PW91 predicts that rubidium potassium chloride (RbKCl$_{2}$) (space group P4/mmm) (+1.5% uniaxial strain along [100], other dimensions held) has a strain energy of 0.636 meV atom⁻¹ and a uniaxial stress (tension positive) of 0.376 GPa.